monoclinic Ti₅SnN₆ [C2/m, monoclinic], ε_biax = +4.5% in the (001) plane by LDA => D(E) averaged from about 0.4 eV below to about 0.4 eV above EF 0.541 states/eV per atom
cubic Co₂SiO₄ [Fd3̄m, cubic], +2.4% biaxial (110) strain at constant perpendicular cell length by GGA-PBEsol => D(E) averaged from about 0.4 eV below to about 0.4 eV above EF 0.579 states/eV per atom, near-EF spin polarization -99.63 %, maximum spin magnetic moment on a single atom 2.549 Bohr magnetons, average in-plane stress (tensile positive) 10.71 GPa; vs lab value: unstrained Co2SiO4 (Pnma): ordered moment 3.35 μB (single crystal, for Co, Co2 site (4c), neutron diffraction)
monoclinic SnGe₂Si [Cm, monoclinic], R3m configuration, 75% heteroatomic pairs by revTPSS => D(E) averaged from about 0.4 eV below to about 0.4 eV above EF 0.087 states/eV per atom
orthorhombic RhCo [Imma, orthorhombic] by GGA-PBEsol (remark: doubtful: a missing or small moment may come from starting with too little spin, or none) => D(E) averaged from about 0.4 eV below to about 0.4 eV above EF 1.764 states/eV per atom
orthorhombic Mo₃VSe₈ [Pmm2, orthorhombic], under +1.5% shear between [001] and [010] by GFN1-xTB (tight binding) (remark: doubtful: it relaxed to a cell whose proportions differ from the given one's by over 8%) => D(E) averaged from about 0.4 eV below to about 0.4 eV above EF 0.528 states/eV per atom, strain energy -0.050 meV per atom, τ -0.022 GPa
monoclinic CoSb₂, ε_biax = +3% in the (001) plane by r²SCAN => D(E) averaged from about 0.4 eV below to about 0.4 eV above EF 0.227 states/eV per atom
trigonal Sn₃Si₃C₄Ge₂ [P3m1, trigonal] by MS2 (remark: doubtful: the average over energy may be far from the value at the Fermi level itself, and can even change the other way) => D(E) averaged from about 0.4 eV below to about 0.4 eV above EF 0.140 states/eV per atom
trigonal TiMo₂TaS₈ [P3m1, trigonal] by r2SCAN+rVV10 => D(E) averaged from about 0.4 eV below to about 0.4 eV above EF 0.263 states/eV per atom
trigonal HfCrSb₂ [P3̄m1, trigonal], ε_biax = +2% in the (0001) plane by LDA => D(E) averaged from about 0.4 eV below to about 0.4 eV above EF 0.617 states/eV per atom, maximum spin magnetic moment on a single atom 2.367 Bohr magnetons, strain energy 4.490 meV per atom, average in-plane stress (tensile positive) 1.520 GPa
Ba2LaCu2BiO7 [Pmm2] by r²SCAN (remark: doubtful) => D(E) averaged from about 0.4 eV below to about 0.4 eV above EF 0.164 states/eV per atom
trigonal MoSiC₂ [P3m1, trigonal], +4.5% biaxial (112̄0) strain at constant perpendicular cell length by LDA => D(E) averaged from about 0.4 eV below to about 0.4 eV above EF 0.473 states/eV per atom
orthorhombic TiNbO₄ [Pmn2₁, orthorhombic] by GGA-PBEsol (remark: doubtful) => D(E) averaged from about 0.4 eV below to about 0.4 eV above EF 0.444 states/eV per atom